crystal & symmetry & system & method & remark & energy of substitution [eV] \\
\hline
niobium(IV) selenide & Cm & As atom occupying a Se lattice site (As_Se) (site 2 of 2), substituted fraction x = 1/24 & r²SCAN+D3(BJ) & - & 1.6 \\
Bi4STe5 & P1 & Ge atom occupying a Bi lattice site (Ge_Bi) (site 4 of 4), substituted fraction x = 1/12 & r²SCAN+D3(BJ) & doubtful & 0.9 \\
PdZn7 & Fm-3m & Li atom occupying a Pd lattice site (Li_Pd), substituted fraction x = 1/4 & r²SCAN & doubtful & 0.9 \\
1T-titanium disulphide & - & Lu atom occupying a Ti lattice site (Lu_Ti), substituted fraction x = 1/9 & r²SCAN+rVV10 & - & -0.1 \\
Cd2ZnSSe2 & Pm & I substituting for Se (site 3 of 4), 1 in 8 & HSE & - & 1.7 \\
SrVNiAs2 & I-4m2 & Pt substituting for Ni, 1 in 5 & PET-OMat-S (machine-learned potential) & - & -0.2 \\
Ag2Sn3Se8 & C2/m & In atom occupying a Sn lattice site (In_Sn) (site 2 of 2), substituted fraction x = 1/6 & BEEF-vdW & - & 0.2 \\
SrTi4O8 & R-3m & La atom occupying a Sr lattice site (La_Sr), substituted fraction x = 1/4 & SevenNet-l3i5 (machine-learned potential) & - & -0.5 \\